Simulation summary

Crystal	Symmetry	Theory	Remark	Net magnetic moment [μB/atom]
CrWF6	R-3	DFT (r2SCAN)	-	0.8
AuCd	P-3	DFT (r2SCAN)	-	0.0
Cu2S	Fm-3m	DFT (PBE)	-	0.0
Ca2RhOsO6	P2_1/c	DFT (r2SCAN)	the magnetic order is undecided	0.3